Simulation summary

## FeSe (P63/mmc), (11-20) surface, 5.6 Å film
GGA-PBEsol results
net magnetic moment: 0.78 μB per atom

## orthorhombic La1 Mn1 Si2(001) surface (#63), t_film = 6.0 Å
GGA-PBEsol results
net magnetic moment: 0.62 μB per atom

## tetragonal Cr1 Hf3 N4 (#123)
vdW-DF2 results
net magnetic moment: 0.35 μB per atom

## rock-salt manganous oxide
WC results
remark: not the ground state
net magnetic moment: 2.36 μB per atom

## tetragonal Ce4 Fe2 Ir1 Ru1 Si4 (#121)
r2SCAN meta-GGA results
remark: doubtful
net magnetic moment: 0.21 μB per atom

## trigonal Ag2 Cr3 S2 Se4 Te1 (#143)
rev-vdW-DF2 results
net magnetic moment: 0.17 μB per atom

## PdNi (C2/m), (100) surface, 12.8 Å film
DFT-LDA results
net magnetic moment: 0.54 μB per atom

## rhombohedral I6 Mn1 Ti1 (#146), 2D slab, 2 layers thick
DFT-LDA results
net magnetic moment: 0.62 μB per atom

## monoclinic iron thiophosphate (#12), 2D slab, 2 layers thick
DFT-LDA results
net magnetic moment: 0.71 μB per atom

## Mn1 Te2 Zn1, film, in (10-10) orientation,, ca. 11 Å thick
GGA-PBE results
net magnetic moment: 1.20 μB per atom

## hexagonal Co1 Zn1(10-10) surface (#194), t_film = 6.8 Å
GGA-PBE results
net magnetic moment: 0.69 μB per atom

## L12 PtNi3(111) surface (#221), t_film = 10.6 Å
GGA-PBEsol results
net magnetic moment: 0.65 μB per atom

## B2 FeCo (Pm-3m)
revPBE results
net magnetic moment: 2.28 μB per atom
expt.: saturation moment per atom = 2.42 μB (ordered alloy)

## cubic cobalt metal(001) surface (#225), t_film = 14.1 Å
GGA-PBE results
net magnetic moment: 1.70 μB per atom

## rhombohedral Gd1 In1 N2(11-20) surface (#166), t_film = 3.5 Å
r2SCAN meta-GGA results
net magnetic moment: 1.75 μB per atom

## bunsenite (nickel monoxide), (110) face, t_film = 7.4 Å
optB86b-vdW results
remark: not the ground state; doubtful
net magnetic moment: 0.38 μB per atom

## hexagonal Fe6 Ge5 Si1 Zr1 (#187)
DFT-LDA results
net magnetic moment: 0.53 μB per atom

## cubic As1 Mn1 Ni1(110) surface (#216), t_film = 4.0 Å
DFT-LDA results
net magnetic moment: 1.38 μB per atom

## Cr2Br3Cl3, sheet
HSEsol results
net magnetic moment: 0.75 μB per atom

## orthorhombic Co1 Ni3 Rh1 (#44)
GGA-PBEsol results
net magnetic moment: 0.90 μB per atom

## Ni3 Pd2, film, in (100) orientation,, slab thickness ca. 7 Å, Miller indices {211} in the underlying cubic lattice, In substitution at the outermost Pd positions
PW91 results
net magnetic moment: 0.32 μB per atom

## Fe5PtNi4 (P4/mmm)
GGA-PBEsol results
net magnetic moment: 1.61 μB per atom

## orthorhombic Au1 Cu1 Pt1 Ru1(110) surface (#25), t_film = 9.0 Å
r2SCAN meta-GGA results
net magnetic moment: 0.40 μB per atom

## cubic Fe1 Mn1(110) surface (#221), t_film = 5.9 Å
WC results
net magnetic moment: 2.23 μB per atom

## orthorhombic B2 C1 Fe2 Lu1 (#69)
DFT-LDA results
net magnetic moment: 0.48 μB per atom

## orthorhombic Ag1 Co3 Cu2 Sn2 (#25)
rSCAN results
net magnetic moment: 0.57 μB per atom

## Mn2FeNi (P4/mmm), (110) surface, 4.0 Å film
r2SCAN meta-GGA results
net magnetic moment: 2.86 μB per atom

## monoclinic Ir1 O8 Ru2 V1 (#6)
r2SCAN meta-GGA results
net magnetic moment: 0.06 μB per atom

## awaruite (Ni3Fe), (111) face, t_film = 10.2 Å
vdW-DF-C09 results
net magnetic moment: 1.23 μB per atom

## Cr2AlAs (P21), (100) surface, 4.7 Å film
GGA-PBE results
net magnetic moment: 0.00 μB per atom

## monoclinic Fe1 Mo1 Si2(001) surface (#4), t_film = 4.7 Å
vdW-DF-C09 results
net magnetic moment: 0.62 μB per atom

## Mn3Sn (P63/mmc), (0001) surface, 4.2 Å film
GGA-PBE results
net magnetic moment: 2.22 μB per atom